Computed values

LDA predicts that BaNiSnSb in #63 (remark: doubtful: it includes the strain energy of another functional's geometry) has a heat of formation of -0.6 eV per atom.
HSE06 gives LaVO4 in C2/c (on the lattice of LaNbO4) a calculated E_g^dir of 4.579 eV.
HISS gives TiWPtAl3 in Amm2 a cell volume per atom of 15 Å³/atom.
HSE06 predicts that La2PdCu in Amm2 (remark: doubtful: it includes the strain energy of another functional's geometry) has a heat of formation of -0.6 eV per atom.
PBEsol gives Si3C2 in #8 (under biaxial strain of -1.6% in the (001) plane) a lowest zone-center optical phonon frequency (negative if imaginary) of 149.3 1/cm.
HSE06 predicts that FeIn in #221 has a calculated energy gap of 0.0 eV.
BLYP gives beta-HgS in F-43m (+1% uniaxial strain along [001], other dimensions held) an E_strained − E_unstrained of 0.321 meV/atom and a uniaxial stress σ (positive in tension) of 0.503 GPa.
r2SCAN gives CdMg2Te3 in #44 a static dielectric constant of 8.
MACE-MPA-0 (machine-learned potential) predicts that CrCuTe4 in #10 (under biaxial strain of +1.5% in the (100) plane) has a lowest zone-center optical phonon frequency (negative if imaginary) of 46.58 1/cm.
r2SCAN+rVV10+SOC gives Ni5AuSn6 in R-3 a density of states within about 0.4 eV of the Fermi energy of 0.447 states/eV per atom.
PET-OMAD-S (machine-learned potential) predicts that Al5P2As2Sb in Imm2 (at 2 GPa) has a cell volume per atom of 22 Å³/atom.
HSE06 predicts that Co2RuSn in #225 has a density of states within about 0.2 eV of the Fermi energy of 0.314 states/eV per atom, a spin polarisation in the vicinity of the Fermi level of -17.73 % and a maximum local spin moment of 2.156 μ_B.
HSE12s predicts that Y2ZrN3 in P-3m1 (at 16 GPa) has a density of states within about 0.2 eV of the Fermi energy of 0.155 states/eV per atom.
PBEsol predicts that Ta4Ge3Sn in R3m has a density of states within about 0.2 eV of the Fermi energy of 0.690 states/eV per atom.
PBEsol predicts that Ba2Cu2SSe2 in #12 has a compression modulus of 54 GPa.
DD-PBE0 predicts that CaSeO4 in I-4 has a calculated E_g^dir of 9.707 eV.
r2SCAN gives SnSi2 in #12 (same cell size and shape as GeSi2) an average nearest-neighbor distance ⟨d_NN⟩ of 2.309 Å and an average Sn-site bond length (4 nearest neighbors) of 2.514 Å.
r2SCAN predicts that AgCuBi2S2Te2 in #5 (remark: without LO-TO splitting) has a highest-frequency Γ mode without LO–TO splitting of 271 1/cm.
HSE06 predicts that BaRh2Mg3 in #191 has a compression modulus of 61 GPa.
PET-OMAD-S (machine-learned potential) gives ordered W0.5Mo0.5Pt in #139 a cell volume per atom of 15 Å³/atom.
r2SCAN predicts that SnAgGe in #216 has a mass density of 7.247 g/cm3, an average nearest-neighbor distance ⟨d_NN⟩ of 2.813 Å, an a-axis length of 6.497 Å and an average Ag-site bond length (8 nearest neighbors) of 2.813 Å.
PBEsol predicts that Ba2CdBi2 in #36 (remark: doubtful: the gap is so narrow that the bands may be crossed or inverted) has a calculated E_g^dir of 0.061 eV.
AM05 predicts that BaSrLuAsO6 in #216 has an electron band mass of 0.36 m₀.
HSEsol+SOC gives Nb2PtAu in #123 a cell volume per atom of 16 Å³/atom.
r2SCAN+D3(BJ)-ATM predicts that TiLi in #129 has a cell volume per atom of 18 Å³/atom.
r2SCAN predicts that KTlI2 in R3m (on the lattice of RbTlI2) has a lowest zone-center optical phonon frequency (negative if imaginary) of 33.33 1/cm, a direction-averaged optical dielectric constant of 3.513, an orientationally averaged refractive index in the long-wavelength limit of 1.874 and a double refraction (n_e − n_o) of -0.015.
PET-OMat-S (machine-learned potential) gives ZrTiAgCu in P4mm a Γ-point frequency of the computational cell's topmost phonon branch of 257.1 1/cm and a mixing energy relative to Ti2AgCu and Zr2AgCu in the P4mm structure of 17.50 meV/atom.
PET-OMat-S (machine-learned potential) predicts that MgZrPdGa in #216 has a lowest zone-center optical phonon frequency (negative if imaginary) of 94.04 1/cm.
PBEsol gives Au3Ag2In in P-6m2 a cell volume per atom of 18 Å³/atom.
PET-OMAD-S (machine-learned potential) predicts that PbPtS3Se in C2/m has a G_VRH of 18.70 GPa, a modulus of elasticity (Hill average) of 47.17 GPa, a Poisson's ratio (Voigt–Reuss–Hill average) of 0.262, a polycrystalline longitudinal sound velocity of 2.943 km s⁻¹, a polycrystalline transverse sound velocity of 1.673 km s⁻¹ and a θ_D from elastic constants of 192.2 K.
r2SCAN gives Ca2SF2 in I4/mmm a cell volume per atom of 16 Å³/atom.
r2SCAN gives LaAg2Al2 in #139 (under biaxial strain of -0.75% in the (110) plane) a density of states within about 0.2 eV of the Fermi energy of 0.543 states/eV per atom, an E_strained − E_unstrained of 0.804 meV/atom and a mean biaxial stress (tension positive) of -0.843 GPa.